First-principles data

O-O dimer formed by self-trapped holes (peroxide, defect charge +2) in a-InGaZnO₄ prepared at a cooling rate of 3 K/ps, on atoms within a few Å of an O site at the top of the valence band, originally bonded to Zn at 1.89 Å, Zn at 1.94 Å, Zn at 1.99 Å, Zn at 2.10 Å by HISS (remark: a learned potential made the glass; not checked against measurements, and a related check on crystals missed; one site in one model) → (2+/0) CTL below the CBM 1.83 eV, (2+/0) CTL above the VBM 1.56 eV